First-principles data

gallium titanium selenide (GaTiSe3) (#62); r²SCAN+rVV10; second-order elastic constant C44: 14.4 GPa; second-order elastic constant C55: 21.1 GPa; second-order elastic constant C66: 16.6 GPa
strontium platinum iridium oxide (Sr2PtIrO6) (#12); r2SCAN meta-GGA; pressure derivative of the band gap: -6.4 meV/GPa; calculated band-gap deformation potential dE_g/d ln V: 0.80 eV; calculated slope of the minimum direct gap vs. ln(V/V_0): 0.98 eV; slope of ln(magnetic moment) vs. ln(volume): 0.31; bulk modulus: 126 GPa